Calculated properties

With HSE06, we obtain for Al2Te4O11 (space group P21/c) a theoretical minimum direct band gap of 4.05 eV and a theoretical Eg (with SOC) of 3.92 eV. With r2SCAN, averaged at 300 K, over all directions, we obtain for Sr3In2O6 (space group I4/mmm) a ⟨mh*⟩ of 0.93 m₀.